Simulation summary

| formula | case | theory | remark | result |
|---|---|---|---|---|
| vertical stack of 4 MoS$_{2}$ monolayers arranged as AbA CaC AbA BaB | atomic planes listed from the bottom, A/B/C for anions and a/b/c for cations | rev-vdW-DF2 with spin-orbit coupling | not checked against measurements | valence band maximum relative to the vacuum above (at Γ) -5.573 eV; share of the valence band maximum on layer 1 from the bottom 9 %; share of the valence band maximum on layer 2 from the bottom 36 %; share of the valence band maximum on layer 3 from the bottom 43 %; share of the valence band maximum on layer 4 from the bottom 11 %; conduction band minimum relative to the vacuum above (at 0.53 of the way from Γ to K) -4.608 eV |
| 5-layer WSe$_{2}$ slab with the stacking sequence AbA-BcB-CaC-AbA-BcB | atomic planes listed from the bottom, A/B/C for anions and a/b/c for cations | rev-vdW-DF2 | not checked against measurements | valence band maximum relative to the vacuum above -5.169 eV; conduction band minimum relative to the vacuum above -4.148 eV |
| 5-layer stack of WS2 in AbA BcB CaC AcA CbC stacking | atomic planes listed from the bottom, A/B/C for anions and a/b/c for cations | optB86b-vdW | not checked against measurements | valence band maximum relative to the vacuum above -5.401 eV; conduction band minimum relative to the vacuum above -4.306 eV |
| 5-layer stack of BN in Ab Bc Ab Ba Ab stacking | atomic planes listed from the bottom, A/B/C for anions and a/b/c for cations | r2SCAN+rVV10 | not checked against measurements | valence band maximum relative to the vacuum above (at 0.93 of the way from Γ to K) -6.091 eV; share of the valence band maximum on layer 1 from the bottom 1 %; share of the valence band maximum on layer 2 from the bottom 2 %; share of the valence band maximum on layer 3 from the bottom 21 %; share of the valence band maximum on layer 4 from the bottom 43 %; share of the valence band maximum on layer 5 from the bottom 33 % |